Formula, Symmetry, Case, Method, Remark, Specific surface energy [J m⁻²]
tetragonal TiPt8 (100) surface, "I4/mmm, tetragonal", slab thickness = 16.6 Å, HSE06, doubtful: it includes the strain energy of another functional's geometry, 2.30
tetragonal LiSrBi (100) surface, "P4/nmm, tetragonal", slab thickness = 12.0 Å, PBEsol, -, 0.74
TiCu4, Pnma, "(001) surface, 6.4 Å film", PET-OMAD-S (machine-learned potential), -, 2.05
tetragonal CaCoF4 (001) surface, "I4_1/a, tetragonal", slab thickness = 8.2 Å, MACE-MPA-0 (machine-learned potential), -, 0.47
orthorhombic YGe (100) surface, "Pnma, orthorhombic", slab thickness = 11.8 Å, LDA, doubtful: it includes the strain energy of another functional's geometry, 1.79
tetragonal Pb4CdS5 (110) surface, "I4, tetragonal", slab thickness = 19.4 Å, HSE06, -, 0.20
NiAu, P4/nmm, "(001) surface, 6.9 Å film", EAM (force field), -, 1.04
orthorhombic HgZn3STe3 (010) surface, "Amm2, orthorhombic", slab thickness = 12.7 Å, PBEsol, -, 0.35